Computed values

According to LDA, the point defect V_Mo[0] (next to 3 S and 3 Te) in W2Mo2S7Te [P3m1, no. 156] (supercell of 36 atoms) (remark: doubtful) has a total spin moment ms of the cell of 0.237 Bohr magnetons and a largest local magnetic moment (spin contribution) of 0.064 Bohr magnetons. At the revPBE level, Hg substituting for Al in Sc3InAlN5 [R3m] (1 in 4) (remark: doubtful) shows a total spin moment ms of the cell of 0.977 Bohr magnetons.